Compound  Method  Remark  Result
fcc Pt(110) contact on orthorhombic LaFeO3(100)  r2SCAN+rVV10 with HSE06 band edges  this method failed a lab check: a barrier's change between two metals on one substrate  electron barrier 2.13 eV; hole barrier 1.52 eV
Fm-3m NiSi2(111) on Fd-3m C(100), fit 4  r2SCAN+rVV10 with HSE06 band edges  this method failed a lab check: a barrier's change between two metals on one substrate  electron barrier 4.27 eV; hole barrier 1.03 eV
C2/m TiO(20-1) on Pm-3m SrTiO3(100)  r2SCAN+rVV10 with HSE06 band edges  this method failed a lab check: a barrier's change between two metals on one substrate  electron barrier 0.0931 eV; hole barrier 3.24 eV
CdTe(110) contacted by WSi2  r2SCAN with HSE06 band edges  this method failed a lab check: a barrier's change between two contacts on one III–V crystal; this method failed a lab check: a barrier's change between two nitrides or other such compounds on Si or Ge  electron barrier 0.314 eV; hole barrier 0.929 eV
Cr(110)/Mg2SiO4(100) (olivine type)  r2SCAN+rVV10 with HSE06 band edges  -  electron barrier 2.42 eV
rutile IrO2(110) contact on hexagonal AlN(10-10)  r2SCAN+rVV10 with HSE06 band edges  this method failed a lab check: a barrier's change between two metals on one substrate  electron barrier 3.69 eV; hole barrier 1.96 eV
cubic ScAl3(111) contact on cubic BaF2(111)  r2SCAN+rVV10 with HSE06 band edges  this method failed a lab check: a barrier's change between two metals on one substrate  electron barrier 2.26 eV; hole barrier 6.57 eV
hexagonal NbN(10-10) contact on cubic CaSe(100), lattice match 2  r2SCAN+rVV10 with HSE06 band edges  this method failed a lab check: a barrier's change between two metals on one substrate  electron barrier 2.57 eV; hole barrier 0.276 eV